formula & case & theory & d_min(Al_ads-Se_surf) [Å] \\
\hline
AlMe2(OiPr) adsorbed on a free monolayer of WSe2 & molecular adsorbate, areal density 0.66 nm⁻² & r²SCAN+rVV10 & 2.98 \\